DFT results

r²SCAN gives the Nb6WRh(100) surface [I4/mmm] (4.6 Å slab) an electron work function of 4.33 eV.
GGA-PBEsol predicts that BSi2P [I-42d] has a G_VRH of 96.18 GPa, a Hill-averaged Young's modulus of 229.1 GPa, a C11 of 221.6 GPa, a C12 of 75.56 GPa and a C13 of 74.79 GPa.